Ru₂Ta₂C₃ (space group C2/m), keeping the Cr₂Ta₂C₃ lattice by BLYP → D(E) averaged from about 0.2 eV below to about 0.2 eV above E_F 0.502 states/eV per atom